DFT results

When Al1 As4 Ga2 Sc1 in Pm (1 + 1 superlattice) is calculated with DFT-LDA (remark: doubtful: it includes the strain energy of another functional's geometry), the formation enthalpy is -0.39 eV atom⁻¹.

When ordered Ti₂Al₀.₅In₀.₅N in P-3m1 (2 + 2 superlattice) is calculated with PET-MAD-S 1.6 (machine-learned potential), the formation enthalpy is -1.27 eV atom⁻¹.